antiparallel bilayer of CdI2-type CaCl2 on InSe with its upper layer shifted 5/12 of the cell's long diagonal from AbbA AcB stacking, sites lettered from the bottom, anions in capitals, strained to a common lattice, AbbA BaC is at 1/3 by r²SCAN+rVV10 (remark: not checked against measurements) → E − E(AbbA BaC) 10.46 meV per unit cell, d_int (distance between the layers' facing atomic planes) 3.157 angstrom, electrostatic potential difference (vacuum above minus vacuum below) 54.4 mV
antiparallel bilayer of SnSe2 on GaSe with its upper layer shifted 5/12 of the cell's long diagonal from AbbA AcB stacking, sites lettered from the bottom, anions in capitals, strained to a common lattice, AbbA BaC is at 1/3 by r²SCAN+rVV10 (remark: not checked against measurements) → E − E(AbbA BaC) 8.10 meV per unit cell, d_int (distance between the layers' facing atomic planes) 3.306 angstrom, electrostatic potential difference (vacuum above minus vacuum below) -54.2 mV
antiparallel bilayer of ZrSe2 on GaSe with its upper layer shifted 5/6 of the cell's long diagonal from AbbA AcB stacking, sites lettered from the bottom, anions in capitals, strained to a common lattice, AbbA BaC is at 1/3 by r²SCAN+rVV10 (remark: not checked against measurements) → E − E(AbbA BaC) 34.72 meV per unit cell, d_int (distance between the layers' facing atomic planes) 3.533 angstrom, electrostatic potential difference (vacuum above minus vacuum below) -125.0 mV
antiparallel bilayer of SnS2 on GaSe with its upper layer shifted 7/12 of the cell's long diagonal from AbbA AcB stacking, sites lettered from the bottom, anions in capitals, strained to a common lattice, AbbA BaC is at 1/3 by r²SCAN+rVV10 (remark: not checked against measurements) → E − E(AbbA BaC) 9.72 meV per unit cell, d_int (distance between the layers' facing atomic planes) 3.237 angstrom, electrostatic potential difference (vacuum above minus vacuum below) -57.4 mV
an antiparallel bilayer of PtS2 on GaS midway between AbbA BaC and AbbA CbA stacking, sites lettered from the bottom, anions in capitals, strained to a common lattice by HSE06-D3(BJ) on r²SCAN+rVV10 geometries (remark: not checked against measurements; sensitive to the layer spacing, which this method didn't relax) → E − E(AbbA BaC) 17.92 meV per unit cell
antiparallel bilayer of HfSe2 on GaSe midway between AbbA BaC and AbbA CbA stacking, stacking sequence read from the bottom up, capital letters denote anions, lattice-matched by strain by HSE06-D3(BJ) on r²SCAN+rVV10 geometries (remark: not checked against measurements; sensitive to the layer spacing, which this method didn't relax) → E − E(AbbA BaC) 10.45 meV per unit cell
antiparallel bilayer of SnS2 on GaS midway between AbbA BaC and AbbA CbA stacking, stacking sequence read from the bottom up, capital letters denote anions, lattice-matched by strain by r²SCAN+rVV10 (remark: not checked against measurements) → E − E(AbbA BaC) 14.68 meV per unit cell, d_int (distance between the layers' facing atomic planes) 3.253 angstrom, electrostatic potential difference (vacuum above minus vacuum below) -19.7 mV
antiparallel bilayer of CdBr2 on InSe midway between AbbA BaC and AbbA CbA stacking, stacking sequence read from the bottom up, capital letters denote anions, lattice-matched by strain by rev-vdW-DF2 in Quantum ESPRESSO on VASP's geometries (remark: not checked against measurements; sensitive to the choice of valence shells) → E − E(AbbA BaC) 12.74 meV per unit cell
single-layer GaSe covered by an antiparallel PtSe₂ monolayer in the AbbA AcB arrangement, stacking sequence read from the bottom up, capital letters denote anions, lattice-matched by strain by r²SCAN+rVV10 (remark: not checked against measurements) → E − E(AbbA BaC) 75.21 meV per unit cell, d_int (distance between the layers' facing atomic planes) 3.877 angstrom, electrostatic potential difference (vacuum above minus vacuum below) -74.9 mV
an antiparallel bilayer of ZrS2 on GaSe in AbbA CbA stacking, sites lettered from the bottom, anions in capitals, strained to a common lattice by optB86b-vdW (remark: not checked against measurements; sensitive to the choice of valence shells) → E − E(AbbA BaC) -15.81 meV per unit cell, d_int (distance between the layers' facing atomic planes) 3.037 angstrom
an antiparallel bilayer of CdI2-type PbCl2 on InSe in AbbA CbA stacking, sites lettered from the bottom, anions in capitals, strained to a common lattice by rev-vdW-DF2 (remark: not checked against measurements; sensitive to the choice of valence shells) → E − E(AbbA BaC) -0.83 meV per unit cell, d_int (distance between the layers' facing atomic planes) 2.915 angstrom
single-layer GaS covered by an antiparallel HfS₂ monolayer in the AbbA AcB arrangement, stacking sequence read from the bottom up, capital letters denote anions, lattice-matched by strain by rev-vdW-DF2 (remark: not checked against measurements; sensitive to the choice of valence shells) → E − E(AbbA BaC) 55.06 meV per unit cell, d_int (distance between the layers' facing atomic planes) 3.602 angstrom